Calculated properties

Compound	Symmetry	Method	Magnetic moment [μB/atom]
La4O5	R-3m	r2SCAN	0.0